Simulation summary

crystal & case & method & remark & Ti 2p3/2 core-level shift with respect to the substrate line [eV] \\
\hline
clean C54-TiSi₂(001) & surface Ti atom (bonded to H and 7 Si, and to C and Al of the adsorbate; 0.1 Å above the adsorbate-free surface's top heavy atom) beside intact adsorbed AlMe2Cl, coverage 0.64 per nm² & RPBE ΔSCF on r2SCAN+rVV10 geometries & its lab check passed, but had no case like this; the thin slab distorts; the surface is metastable, as it has a lower form; at best metastable, as a reacted form is lower & 0.65 \\